When H-decorated C_Si near the (001) Si–SiO2 interface (3.8 Å into the Si from interface 1) is calculated with hybrid DFT (HSE06) (remark: one site in one model; one charge is only metastable; this method missed its lab check), the ε(+1/0) − E_VBM, Si is -0.06 eV.